When NbVW₂ (No. 225) is calculated with DFT-r2SCAN, the DOS within ~0.2 eV of EF is 0.757 states/eV per atom, the mean Fermi velocity ⟨vF⟩ is 6.037 10⁵ m/s, the unscreened plasma energy averaged over polarisation directions is 7.599 eV and the product of resistivity and electron mean free path, averaged over directions is 6.626 10⁻¹⁶ Ω m².
When Ti₄ZnInN₂ (No. 187) is calculated with DFT-HSE06, the DOS within ~0.2 eV of EF is 0.320 states/eV per atom, the isotropic shear modulus μ (Hill approximation) is 108.3 GPa, the Hill Young's modulus EH is 263.4 GPa, the elastic tensor component C11 is 305.6 GPa, the elastic tensor component C12 is 82.03 GPa and the elastic tensor component C13 is 85.45 GPa.
When BaInGa₃ (No. 119) (+3% biaxial strain in the (001) plane, other dimensions held) is calculated with DFT-r2SCAN, the DOS within ~0.2 eV of EF is 0.270 states/eV per atom, the ΔE vs. the undeformed cell is 13.50 meV per atom and the average in-plane normal stress (+ tensile, − compressive) is 2.735 GPa.
We ran optPBE-vdW on YLuHgO₂ (No. 107) and found that its DOS within ~0.2 eV of EF is 0.218 states/eV per atom.
We ran DFT-PBEsol on L12 NbCo₃ (No. 221) and found that its DOS within ~0.2 eV of EF is 0.971 states/eV per atom and its mean Fermi velocity ⟨vF⟩ is 2.691 10⁵ m/s.
When ScCoSi (No. 129) (on the lattice of LuCoSi) is calculated with DFT-HSE06, the DOS within ~0.2 eV of EF is 0.242 states/eV per atom.
When CaAg2Ge2 (I4/mmm) is calculated with DFT-HSE06, the DOS within ~0.2 eV of EF is 0.263 states/eV per atom.
When HfTa₂N (No. 129) is calculated with r2SCAN+D3(BJ), the DOS within ~0.2 eV of EF is 0.611 states/eV per atom.
When ordered Ba₀.₅Ca₀.₅AuAg (No. 164) is calculated with r2SCAN+SOC, the DOS within ~0.2 eV of EF is 0.339 states/eV per atom.
When TeS₃ (No. 167) is calculated with optB88-vdW, the DOS within ~0.2 eV of EF is 0.582 states/eV per atom.
When VIr₃ (No. 194) is calculated with DFT-r2SCAN, the DOS within ~0.2 eV of EF is 0.373 states/eV per atom.
We ran DFT (LDA) on CaMn₂Sn₂ (No. 139) (on the lattice of BaMn2Sn2) and found that its DOS within ~0.2 eV of EF is 0.516 states/eV per atom and its largest single-site spin moment (m_max) is 3.314 μ_B.
We ran DFT-HSE06 on Zn₂Pt₅Cu (No. 139) (remark: doubtful) and found that its DOS within ~0.2 eV of EF is 0.436 states/eV per atom.
We ran HISS on TlAlNAs (No. 160) and found that its DOS within ~0.2 eV of EF is 0.189 states/eV per atom.
When Ni2AgZn (Fm-3m) (at 16 GPa) is calculated with optB88-vdW, the DOS within ~0.2 eV of EF is 0.324 states/eV per atom.
When zinc blende CoN (-3% uniaxial strain along [110]) is calculated with DFT-r2SCAN, the DOS within ~0.2 eV of EF is 0.708 states/eV per atom, the mean Fermi velocity ⟨vF⟩ is 4.953 10⁵ m/s, the ΔE vs. the undeformed cell is 4.443 meV per atom and the longitudinal stress in uniaxial tension (+) or compression (−) is -5.195 GPa.
We ran rSCAN on TaV₂SiC₄ (No. 156) and found that its DOS within ~0.2 eV of EF is 0.586 states/eV per atom.
We ran DFT-PBEsol on Ga₄NP₂Sb (No. 156) (+1% uniaxial strain along [1-100]) and found that its DOS within ~0.2 eV of EF is 0.136 states/eV per atom, its ΔE vs. the undeformed cell is 0.308 meV per atom and its longitudinal stress in uniaxial tension (+) or compression (−) is 0.648 GPa.
When LaZn2Al2 (I4/mmm) is calculated with MS-PBEl, the DOS within ~0.2 eV of EF is 0.288 states/eV per atom.
When WPd₂ (No. 71) (+3% biaxial strain in the (001) plane, other dimensions held) is calculated with AM05, the DOS within ~0.2 eV of EF is 0.602 states/eV per atom, the mean Fermi velocity ⟨vF⟩ is 4.866 10⁵ m/s, the ΔE vs. the undeformed cell is 48.15 meV per atom and the average in-plane normal stress (+ tensile, − compressive) is 16.58 GPa.
When ordered YGa₁.₅Al₁.₅ (No. 47) is calculated with DFT (LDA), the DOS within ~0.2 eV of EF is 0.367 states/eV per atom.
When LaPd₃Au₂ (No. 191) (on the lattice of SrPd3Au2) is calculated with DFT-r2SCAN, the DOS within ~0.2 eV of EF is 0.358 states/eV per atom, the unscreened plasma energy averaged over polarisation directions is 4.205 eV, the bare in-plane plasma frequency ωp,ab is 3.094 eV, the unscreened plasma frequency along c is 5.823 eV, the product of resistivity and electron mean free path, averaged over directions is 17.59 10⁻¹⁶ Ω m² and the in-plane ρλ product is 25.89 10⁻¹⁶ Ω m².
When HfTiWPd (No. 99) is calculated with AM05+SOC, the DOS within ~0.2 eV of EF is 0.717 states/eV per atom and the mean Fermi velocity ⟨vF⟩ is 3.700 10⁵ m/s.
We ran PBEsol+U on GdYIr3Ga (R3m) and found that its DOS within ~0.2 eV of EF is 0.556 states/eV per atom, its spin polarization near the Fermi level is 2.85 % and its largest single-site spin moment (m_max) is 6.919 μ_B.